According to SCAN, tetragonal Li2AgNbS4 [P-42m] (remark: doubtful: the cell and its end members may not have kept one structure) has a ΔH_mix relative to Li3NbS4 (P-43m) and Ag3NbS4 (P-43m) of -9.043 meV atom⁻¹.
At the GGA-PBEsol level, a (0 0 1)-oriented rock-salt YS surface (5.5 Å film) shows an E_vac − EF of 2.7 eV.
According to PBE+D3(BJ), a two-dimensional structure of trigonal PtSSe [P-3m1] (4 layers) has an IP of 4.5 eV.
According to revPBE, the (110) surface of Fe2CoPd [P4/mmm] (3.8 Å film) has a magnetic moment of 2.0 Bohr magnetons per atom.